Simulation summary

[HSEsol] AgYSi (#62): density of states within about 0.4 eV of the Fermi energy = 0.143 states/eV per atom
[MS-PBEl] Ca8As5P (I-4), neutral As interstitial, 28-atom cell, from the pure elements (remark: doubtful: it includes the strain energy of another functional's geometry): defect formation energy = 0.24 eV
[LAK] Pt3CdMgSi (#160) (remark: doubtful: the average over energy may be far from the value at the Fermi level itself, and can even change the other way): density of states within about 0.4 eV of the Fermi energy = 0.241 states/eV per atom
[r2SCAN+rVV10] Bi2NiZr4 (#140), (1 0 1)-oriented surface, 11.5 Å thick film: work function = 3.53 eV
[PET-OMat-S (machine-learned potential)] Al6Co5Rh (#123), Zn_Al (site 1 of 3), substitution level 1/24: substitutional energy = 1.07 eV
[PBEsol] HgCd6Se7 (#160), V_Se^{0} (site 4 of 7), relative to the pure elements, supercell of 42 atoms: defect formation energy = 2.66 eV
[PBEsol+U+D3(BJ)-ATM] KSmPdO3 (C2/m), (100) surface, 6.3 Å film: electron affinity = 2.38 eV
[PBEsol] LuY3S3O4 (#38): electron effective mass = 0.32 m_0
[HSE06] Al3InP2As2 (#115), V_Al^{0} (next to 4 P), 32-atom supercell (remark: doubtful: the moment doesn't fit the electron count, so bands are partly filled on this k-mesh): theoretical largest gap near EF = 1.497 eV, theoretical highest occupied to lowest unoccupied eigenvalue gap = 0.000 eV, M_tot per cell = 0.500 Bohr magnetons, maximum site-projected spin moment = 0.097 Bohr magnetons
[PBEsol] Al4Cu2Ag (#107), (1 0 0)-oriented surface, 5.5 Å thick film: smallest interatomic separation = 2.383 Å
[vdW-DF3-opt2] SnSi3C (#12): density of states within about 0.4 eV of the Fermi energy = 0.305 states/eV per atom
[r2SCAN+SOC] AgTi2 (#139), Y_Ti, substitution level 1/18: substitutional energy = 0.76 eV
[HSE06] AlInO3 (#161): theoretical minimum direct band gap = 4.214 eV
[PBEsol] SnGe3S6SeTe (R3m): alloy formation enthalpy from the R3m parent compounds Sn4S6SeTe and Ge4S6SeTe = 7.539 meV/atom
[HSE06] SnPt3 (#194), (0001)-oriented surface, 9.2 Å thick film (remark: doubtful: it includes the strain energy of another functional's geometry): specific surface energy = 1.25 J/m²
[r2SCAN] BiIrY (#189), (10-10)-oriented surface, 13.1 Å thick film: work function = 3.22 eV